* ZrSSe in P2$_{1}$/m, No. 11, -1.5% biaxial strain parallel to (100): rVV10 lowest optical phonon at the zone centre (negative if imaginary) 65.74 cm⁻¹
* YCo$_{2}$NiB in P4/mmm, No. 123, with the lattice vectors of YRh$_{2}$NiB: BLYP net magnetic moment 0.00 μB per atom
* Fe$_{2}$Co$_{3}$Sn in P$\bar{3}$m1, No. 164: PBEsol+DMFT calculated band gap 0.00 eV
* ReFeB$_{2}$ in Amm2, No. 38: HSE06 hybrid DFT net magnetic moment 0.79 μB per atom